Computed values

Q: What does RPBE//rev-vdW-DF2 give for adsorbed CH<sub>3</sub>CH(CH<sub>3</sub>)NCHCH<sub>3</sub> on Al-terminated NiAl(100) (remark: the same calculation in rev-vdW-DF2 missed its lab check on binding energies)?
A: The G<sub>ads</sub> (harmonic), 10 Pa, 200 °C is 0.33 eV, the G<sub>ads</sub> (harmonic), 10 Pa, 300 °C is 0.62 eV and the G<sub>ads</sub> (harmonic), 10 Pa, 400 °C is 0.91 eV.

Q: What does rev-vdW-DF2 give for SiF<sub>2</sub>I<sub>2</sub> on the mixed cobalt/silicon-terminated CoSi<sub>2</sub> (110) surface (remark: this method missed its lab check on binding energies)?
A: The G<sub>ads</sub> (harmonic), 10 Pa, 200 °C is 0.49 eV, the G<sub>ads</sub> (harmonic), 10 Pa, 300 °C is 0.75 eV and the G<sub>ads</sub> (harmonic), 10 Pa, 400 °C is 1.01 eV.

Task: estimate the r²SCAN+rVV10//rev-vdW-DF2 result for the Al/Ru-terminated RuAl(110) surface with adsorbed CpAl(CH<sub>3</sub>CH(CH<sub>2</sub>)CH<sub>3</sub>)2 (remark: the same calculation in rev-vdW-DF2 missed its lab check on binding energies; an adsorbate's ring lies on the surface, and has nearly left its metal; the slab's lower magnetic state isn't used).
Answer: G<sub>ads</sub> (harmonic), 10 Pa, 200 °C -2.28 eV, G<sub>ads</sub> (harmonic), 10 Pa, 300 °C -1.92 eV and G<sub>ads</sub> (harmonic), 10 Pa, 400 °C -1.56 eV

Task: estimate the RPBE//rev-vdW-DF2 result for Si2H6 adsorbed on Ni/Si-terminated NiSi(010) (axes b < a < c) (remark: the same calculation in rev-vdW-DF2 missed its lab check on binding energies; an adsorbate has partly split).
Answer: G<sub>ads</sub> (harmonic), 10 Pa, 200 °C 0.78 eV, G<sub>ads</sub> (harmonic), 10 Pa, 300 °C 1.05 eV and G<sub>ads</sub> (harmonic), 10 Pa, 400 °C 1.32 eV

Q: What does rev-vdW-DF2 give for Al(Me-amd)(CH<sub>3</sub>)<sub>2</sub>* on Rh(111) (Me-amd: N,N'-dimethylacetamidinate) (remark: this method missed its lab check on binding energies; some starts fell apart, so it may be short-lived)?
A: The G<sub>ads</sub> (harmonic), 10 Pa, 400 °C is -0.13 eV.

Q: What does optB88-vdW//rev-vdW-DF2 give for cyclo[C(CH3)CH2CH2CH2CH] adsorbed on Si-terminated HfSi(210) (axes b < c < a) (remark: the same calculation in rev-vdW-DF2 missed its lab check on binding energies)?
A: The G<sub>ads</sub> (harmonic), 10 Pa, 200 °C is 0.28 eV, the G<sub>ads</sub> (harmonic), 10 Pa, 300 °C is 0.53 eV and the G<sub>ads</sub> (harmonic), 10 Pa, 400 °C is 0.79 eV.

Q: What does RPBE//rev-vdW-DF2 give for CH<sub>2</sub>CNH on Al/Cu-terminated η2-CuAl(001) (axis setting b < c < a) (remark: the same calculation in rev-vdW-DF2 missed its lab check on binding energies)?
A: The G<sub>ads</sub> (harmonic), 10 Pa, 200 °C is -0.57 eV, the G<sub>ads</sub> (harmonic), 10 Pa, 300 °C is -0.28 eV and the G<sub>ads</sub> (harmonic), 10 Pa, 400 °C is 0.01 eV.

Task: estimate the rev-vdW-DF2 result for CH<sub>3</sub>CHCH<sub>2</sub>(ads) on Ir(100) (remark: this method missed its lab check on binding energies).
Answer: G<sub>ads</sub> (harmonic), 10 Pa, 200 °C -0.38 eV, G<sub>ads</sub> (harmonic), 10 Pa, 300 °C -0.11 eV and G<sub>ads</sub> (harmonic), 10 Pa, 400 °C 0.15 eV

Task: estimate the r²SCAN+rVV10//rev-vdW-DF2 result for SiBr<sub>3</sub>N(CH<sub>3</sub>)<sub>2</sub> on the Si-terminated ZrSi<sub>2</sub>(021) surface (axes c < a < b) (remark: the same calculation in rev-vdW-DF2 missed its lab check on binding energies).
Answer: G<sub>ads</sub> (harmonic), 10 Pa, 200 °C 0.64 eV, G<sub>ads</sub> (harmonic), 10 Pa, 300 °C 0.93 eV and G<sub>ads</sub> (harmonic), 10 Pa, 400 °C 1.21 eV

Task: estimate the optB88-vdW//rev-vdW-DF2 result for CH3F adsorbed on Al-terminated D023-ZrAl3(110) (remark: the same calculation in rev-vdW-DF2 missed its lab check on binding energies).
Answer: G<sub>ads</sub> (harmonic), 10 Pa, 200 °C 0.71 eV, G<sub>ads</sub> (harmonic), 10 Pa, 300 °C 0.91 eV and G<sub>ads</sub> (harmonic), 10 Pa, 400 °C 1.10 eV

Q: What does optB88-vdW//rev-vdW-DF2 give for Al(Me-amd)Cl2 adsorbed on Al/Cu-terminated θ-CuAl2(101) (Me-amd: N,N'-dimethylacetamidinate) (remark: the same calculation in rev-vdW-DF2 missed its lab check on binding energies; some starts fell apart, so it may be short-lived)?
A: The G<sub>ads</sub> (harmonic), 10 Pa, 200 °C is -0.10 eV, the G<sub>ads</sub> (harmonic), 10 Pa, 300 °C is 0.20 eV and the G<sub>ads</sub> (harmonic), 10 Pa, 400 °C is 0.50 eV.

Task: estimate the rev-vdW-DF2 result for SiCl<sub>3</sub>I on the mixed silicon/titanium-terminated Ti<sub>5</sub>Si<sub>3</sub> (0001) surface (remark: this method missed its lab check on binding energies; the program warned about an electronic state).
Answer: G<sub>ads</sub> (harmonic), 10 Pa, 200 °C -1.31 eV, G<sub>ads</sub> (harmonic), 10 Pa, 300 °C -1.05 eV and G<sub>ads</sub> (harmonic), 10 Pa, 400 °C -0.79 eV

Task: estimate the r²SCAN+rVV10//rev-vdW-DF2 result for adsorbed CO<sub>2</sub> on Al-terminated Ni<sub>2</sub>Al<sub>3</sub>(10-11) (remark: the same calculation in rev-vdW-DF2 missed its lab check on binding energies).
Answer: G<sub>ads</sub> (harmonic), 10 Pa, 200 °C -0.86 eV, G<sub>ads</sub> (harmonic), 10 Pa, 300 °C -0.60 eV and G<sub>ads</sub> (harmonic), 10 Pa, 400 °C -0.35 eV

Q: What does rev-vdW-DF2 give for Ti(CH3)2Cp2 adsorbed on Si/Ti-terminated C54-TiSi2(131) (axes a < b < c) (remark: this method missed its lab check on binding energies)?
A: The G<sub>ads</sub> (harmonic), 10 Pa, 200 °C is -0.48 eV, the G<sub>ads</sub> (harmonic), 10 Pa, 300 °C is -0.20 eV and the G<sub>ads</sub> (harmonic), 10 Pa, 400 °C is 0.08 eV.

Task: estimate the optB88-vdW//rev-vdW-DF2 result for adsorbed CH<sub>3</sub>NCH<sub>2</sub> on Si-terminated Mo<sub>5</sub>Si<sub>3</sub>(110) (remark: the same calculation in rev-vdW-DF2 missed its lab check on binding energies).
Answer: G<sub>ads</sub> (harmonic), 10 Pa, 200 °C -0.85 eV, G<sub>ads</sub> (harmonic), 10 Pa, 300 °C -0.56 eV and G<sub>ads</sub> (harmonic), 10 Pa, 400 °C -0.27 eV

Task: estimate the r²SCAN+rVV10//rev-vdW-DF2 result for MoOI<sub>3</sub>/MoSi<sub>2</sub>(110) (tetragonal phase, Mo/Si-terminated) (remark: the same calculation in rev-vdW-DF2 missed its lab check on binding energies).
Answer: G<sub>ads</sub> (harmonic), 10 Pa, 200 °C -3.99 eV, G<sub>ads</sub> (harmonic), 10 Pa, 300 °C -3.67 eV and G<sub>ads</sub> (harmonic), 10 Pa, 400 °C -3.36 eV